First-principles data

crystal; symmetry; case; expt.; functional; remark; result
In2PSb; P3m1; neutral P-on-Sb antisite, 36-atom cell, from the pure elements; -; PET-OMAD-S (machine-learned potential); -; E_form -0.36 eV
rock salt PbSe(110) surface; Fm-3m; 8.7 Å thick; -; DFT-LDA; -; ionization potential (IP) 4.82 eV
SrCaHfZrO6; I-4; -; -; DFT-LDA; doubtful: it includes the strain energy of another functional's geometry; energy relative to the composition-weighted average of SrCaHf2O6 and SrCaZr2O6 in their I-42m forms 0.075 meV atom⁻¹
WMo2S6; Cm; -; -; SevenNet-l3i5+D3(BJ) (machine-learned potential); -; average volume per atom 17.3 Å^3/atom
CuCrSe2(11-20) surface; R3m; 5.5 Å thick; -; DFT (PBEsol); -; "mean nearest-neighbor separation 2.365 Å; slab thickness between the outermost nuclei 3.982 Å; shortest interatomic distance 2.311 Å"
RbBe2BO3F2; R32; Va_Be[0] defect, supercell size: 36 atoms; -; PW91; -; "total spin moment per cell 2 μB; maximum local spin moment 0.234 μB"
Mg2Zn2S3Se(11-20) surface; P3m1; 7.9 Å thick; -; DFT (r2SCAN); -; surface energy γ 0.53 J/m^2
ZrO2; P4_2/nmc; Zr_i[0] defect, supercell size: 48 atoms; undoped ZrO2 (tetragonal, P42/nmc): band gap 5.8 eV; DFT (r2SCAN); -; "theoretical widest band gap in the vicinity of the Fermi level 2.594 eV; theoretical E_gap (HOMO-LUMO) 1.414 eV"